DFT results

DFT (PBEsol) predicts that AgBi₂Hg₂La in P3̄m1, No. 164 has an enthalpy of formation of -0.3 eV/atom.